MACE-MPA-0 (machine-learned potential) run on TiVNiSi3 (Amm2, no. 38) (remark: without LO-TO splitting) finished: highest zone-center phonon frequency = 403 cm-1
HSE06 hybrid DFT run on Ti2SiCrC4 (P3m1, no. 156) (remark: without LO-TO splitting) finished: highest zone-center phonon frequency = 776 cm-1
DFT (PBEsol) run on LiNb3O8 (P21/c, no. 14) (remark: without LO-TO splitting) finished: highest zone-center phonon frequency = 887 cm-1
DFT (PBEsol) run on Pt4Cu3 (I4/mmm, no. 139) (remark: without LO-TO splitting) finished: highest zone-center phonon frequency = 247 cm-1
DFT (PBEsol) run on wurtzite GeC, -1.5% equibiaxial strain in (0001) (remark: without LO-TO splitting) finished: highest zone-center phonon frequency = 767 cm-1
rVV10 run on Nb2WReTe8 (Pmm2) (remark: without LO-TO splitting) finished: highest zone-center phonon frequency = 244 cm-1
EAM (force field) run on Ta2Ni3 (P4/nmm, no. 129) (remark: doubtful: it relaxed to a cell whose proportions differ from the given one's by over 8%; without LO-TO splitting) finished: highest zone-center phonon frequency = 251 cm-1
DFT (PBEsol) run on CaPb2Te3 (Immm, no. 71) (remark: without LO-TO splitting) finished: highest zone-center phonon frequency = 165 cm-1
PET-OMat-S (machine-learned potential) run on Ir2TiCuAl2 (P4mm) (remark: without LO-TO splitting) finished: highest zone-center phonon frequency = 363 cm-1
MACE-MPA-0 (machine-learned potential) run on V2WNb2 (R-3m, no. 166) (remark: without LO-TO splitting) finished: highest zone-center phonon frequency = 242 cm-1
PET-OMat-S (machine-learned potential) run on V2PdAu (P4/mmm, no. 123) (remark: without LO-TO splitting) finished: highest zone-center phonon frequency = 215 cm-1
SevenNet-l3i5 (machine-learned potential) run on perovskite KUO3 (remark: without LO-TO splitting) finished: highest zone-center phonon frequency = 390 cm-1
DFT (PBEsol) run on Sr2UMgO6 (Fm-3m, no. 225) (remark: without LO-TO splitting) finished: highest zone-center phonon frequency = 797 cm-1
MACE-MPA-0 (machine-learned potential) run on CaMgZr2O6 (Pmn21) (remark: without LO-TO splitting) finished: highest zone-center phonon frequency = 723 cm-1
PET-OMat-S (machine-learned potential) run on Cs2NaCrI6 (P-3m1) (remark: without LO-TO splitting) finished: highest zone-center phonon frequency = 210 cm-1
optB88-vdW run on PdTe (Fm-3m, no. 225), +1% equibiaxial strain in (001) (remark: without LO-TO splitting) finished: highest zone-center phonon frequency = 139 cm-1